Calculated properties

When ThC₆ in R-3m is calculated with DFT (r2SCAN), the crystallographic density Dx is 6.63 g/cm³, the formation energy with respect to competing phases is 146 meV per atom, the crystal binding energy relative to isolated atoms is 7.40 eV atom⁻¹ and the DOS at EF is 0.24 per eV per atom.